the extrinsic stacking fault on (1 1 1) with displacement vector 1/6[1 1 -2] on each of two planes in fcc Ir by PBEsol (remark: not checked against measurements) -> stacking fault energy 0.366 J/m²